DFT results

amorphous SiO2 with 4.1 OH per nm², reaction O-H* + HfCp(NMe2)3 → O-Hf(C5H5)(NMe2)2* + HNMe2 (HfCp(NMe2)3 = (cyclopentadienyl)tris(dimethylamido)hafnium) at a full inhibitor layer of butanoic acid (bound by nPrCOOH + OH* → C4H7O2* + H2O; 3.4 per nm²), 1.45 nm² cell, gas at 10 Pa by transition-state theory on r²SCAN+rVV10 (remark: not checked against measurements; from a constrained structure, not a true saddle; one patch of a glass that a learned potential made; the separated products may be too high; the slab has a lower form; with estimated vibrations) => log10 of the net rate per site in s⁻¹ at 150 °C, ignoring competing reactions -10.0, log10 of the net rate per site in s⁻¹ at 250 °C, ignoring competing reactions -9.0, log10 of the net rate per site in s⁻¹ at 350 °C, ignoring competing reactions -8.4